Calculated properties

* Sr3In11 (C2/m): r2SCAN density of states N(E) averaged over approximately E_F ± 0.4 eV 0.363 states/eV per atom
* zirconium monosulfide (P4/nmm), substitutional Hf on the Zr site, on 1 of 16 sublattice sites: r2SCAN+D3(BJ)-ATM density of states N(E) averaged over approximately E_F ± 0.4 eV 0.565 states/eV per atom
* Fe4GaAl3 (Pmmm): LDA density of states N(E) averaged over approximately E_F ± 0.4 eV 1.159 states/eV per atom, spin polarisation near the Fermi level -49.96 %, largest on-site spin moment 0.883 μB
* Al1 Pd1 Pt2 Ti3 Zn2 (Amm2): PBEsol density of states N(E) averaged over approximately E_F ± 0.4 eV 0.639 states/eV per atom
* Ba1 Ni3 Zn2 (P6/mmm): MS-PBEl density of states N(E) averaged over approximately E_F ± 0.4 eV 0.504 states/eV per atom
* Sr2Ir3Rh (R-3m): optB88-vdW density of states N(E) averaged over approximately E_F ± 0.4 eV 1.049 states/eV per atom
* N2 Pt1 Y2 (I4/mmm), substitutional C on the N site, on 1 of 10 sublattice sites: r2SCAN density of states N(E) averaged over approximately E_F ± 0.4 eV 0.234 states/eV per atom
* Mo1 Nb1 W6 (P4/mmm), neutral missing W atom (site 2 of 3), 32-atom simulation cell: N12 density of states N(E) averaged over approximately E_F ± 0.4 eV 0.536 states/eV per atom